First-principles data

- clean molybdenum (110) surface, reaction [C6H6N]* + MoOCl4 → Cl* + [C6H6N]MoOCl3* at a full inhibitor layer of aniline (bound by aniline → C6H6N* + ½ H2; 2.6 per nm²), 1.54 nm² supercell: rev-vdW-DF2//r²SCAN+rVV10 (remark: not checked against measurements) ΔE_rxn (separated reactants → adsorbed products) -1.18 eV
- H-transfer step from adsorbed HCOO to the Ru(0001) surface, HCOO* → CO2* + H*: r²SCAN+rVV10//rev-vdW-DF2 (remark: not checked against measurements) ΔE of reaction with adsorbates at infinite separation 0.12 eV
- methylated a-SiO2 slab modeling SiOCH, bearing 2.8 Si-CH3 groups and 1.4 OH groups per nm², reaction O-[C4H12NSi]* + RuCp2 → O-Ru(C5H5)* + [C4H12NSi]C5H5 (RuCp2 = bis(cyclopentadienyl)ruthenium) at a full inhibitor layer of bis(dimethylamino)dimethylsilane (bound by SiMe2(NMe2)2 + H* → SiC4H12N* + C2H7N; 0.7 per nm²), 1.45 nm² supercell: optB88-vdW//r²SCAN+rVV10 (remark: not checked against measurements; one patch of a glass that a learned potential made; the slab may have a lower form) ΔE_rxn (separated reactants → adsorbed products) 2.05 eV, E(separated products) − E(separated reactants) 3.45 eV
- transfer of an hfac ligand from adsorbed AlH(hfac) to the Rh(111) surface to leave adsorbed AlH, hfac: hexafluoroacetylacetonate: r²SCAN+rVV10//rev-vdW-DF2 (remark: this method puts whole depositions too far uphill; the slab's lower magnetic state isn't used) ΔE of reaction with adsorbates at infinite separation 1.50 eV